{"compound": "Mo1 Re1 V2", "space_group": "Fm3̄m, cubic", "method": "r2SCAN meta-GGA", "calculated bandgap [eV]": 0.00}
{"compound": "magnesium selenate", "space_group": "Imma, orthorhombic", "method": "HSEsol", "calculated direct band gap [eV]": 5.33, "crystallographic density Dx [g/cm3]": 4.12, "decomposition energy (negative if stable) [meV per atom]": 68}
{"compound": "Al1 S1 Si1", "space_group": "R3̄m, rhombohedral", "system": "temperature: 300", "method": "HSE06+D3", "BTE-calculated κ_latt in the direction of easiest heat flow at 300 K (DFT-HSE06) [W/(m K)]": 39.79, "κL,avg (300 K, isotopically pure, BTE, HSE06) [W/(m K)]": 28.47, "fraction of the scattering of heat-carrying phonons arising from four-phonon (4ph) processes in an HSE06 Boltzmann transport calculation at 300 K [%]": 7.0, "phonon MFP at 50% of cumulative κL at 300 K from the HSE06 Boltzmann transport equation [nm]": 74.6, "lattice thermal conductivity κa at 300 K (Boltzmann transport, HSE06 hybrid functional) [W/(m K)]": 39.79, "κL along b at 300 K (BTE, HSE06) [W/(m K)]": 39.79}
{"compound": "Br2 Cl2 Cs1 K1 Mg1", "space_group": "Pmc2₁, orthorhombic", "method": "r2SCAN meta-GGA", "modulus of rigidity (G) [GPa]": 9, "modulus of elasticity in tension [GPa]": 24}
{"compound": "CaCo5O10", "space_group": "P-1", "method": "r2SCAN+U", "calculated bandgap [eV]": 0.70}
{"compound": "Cu2 O3 Zn1", "space_group": "I4̄m2, tetragonal", "system": "temperature: 300", "method": "Boltzmann equation in r2SCAN+U", "mean relative phonon linewidth at 300 K (BTE, r2SCAN+U) [%]": 1.08, "relative contribution of phonon coherences to the lattice thermal conductivity at 300 K (BTE, r2SCAN+U) [%]": 0.95}
{"compound": "Cd2 Ni3 O8", "space_group": "C2/m, monoclinic", "system": "temperature: 600, bands: hse06, doping: 21", "method": "Boltzmann transport at a constant relaxation time (r2SCAN's bands fitted to HSE06's, with spin-orbit coupling)", "thermopower at 600 K for hole doping of 10²¹ cm⁻³ within the constant scattering time approximation [μV/K]": 171, "hole transport effective mass at 600 K and a carrier density of 10²¹ cm⁻³ [m0]": 3.82, "p-type Fermi surface complexity factor Nv*K* (10²¹ cm⁻³, 600 K)": 1.0, "p-type power factor maximised over carrier concentration at 600 K for a 10 fs scattering time [μW/(cm K²)]": 21.6, "peak thermoelectric power factor (PF) for holes along the most favourable axis at 600 K with a constant relaxation time of 10 fs [μW/(cm K²)]": 36.2, "ratio of the maximum p-type power factor along the best axis to the worst-axis power factor at the same carrier concentration and 600 K": 7.2}
{"compound": "Cl2 Ni2 O3 Se1", "space_group": "Pnma, orthorhombic", "method": "r2SCAN+U", "magnetic moment per atom [μ_B/atom]": 0.00}
{"compound": "B8 O3 Sc7", "space_group": "R3̄m, rhombohedral", "method": "r2SCAN meta-GGA", "crystallographic density Dx [g/cm3]": 4.01, "decomposition energy (negative if stable) [meV per atom]": 10, "energy of cohesion [eV per atom]": 6.49, "D(EF) [per eV per atom]": 0.27}
{"compound": "Ge1 Nb2", "space_group": "Pnma, orthorhombic", "method": "r2SCAN meta-GGA", "magnetic moment per atom [μ_B/atom]": 0.00}
{"compound": "Ca1 Pb5", "space_group": "Cmmm, orthorhombic", "system": "(151) surface plane", "method": "r2SCAN meta-GGA", "vacuum work function [eV]": 3.74}
{"compound": "N3 Si1 Ti4", "space_group": "R3̄m, rhombohedral", "method": "r2SCAN with the coupling to phonons", "r2SCAN Sommerfeld coefficient [mJ/(mol K²)]": 11.72}